| formula | symmetry | functional | colour parameter L* | CIE a* | b* | CIELAB chroma C* |
|---|---|---|---|---|---|---|
| Mo5W5V2 | No. 12 | r2SCAN | 80 | 2 | 0.00 | 2 |
| Sc4IrGa3 | Pmm2 | r2SCAN | 75 | 4 | 7 | 9 |